[DFT (PBE)] PdBi (P63/mmc), (11-20) surface: specific surface energy = 0.66 J m-2